{"formula": "Ba2Pd4GaAs3", "sg": "P-4m2, #115", "xc": "r2SCAN", "ρ [g/cc]": 7.84}